DFT results

Calculations on a surface Ir atom (bonded to 9 Ir, and to C of the adsorbate; 0.3 Å above the adsorbate-free surface's top heavy atom; one of 2 alike) beside reacted Mo(CO)6 (split into C4MoO4 (on Ir) and 2 × CO (on Ir)) on clean Ir(111) surface (coverage 0.98 per nm²) with r2SCAN+rVV10 (remark: other products may be lower) yield an Ir-Ir bond length (min) of 2.72 Å, a maximum Ir–Ir bond length of 2.90 Å and a distance from surface Ir to the bonded C atom of the adsorbate of 1.83 Å.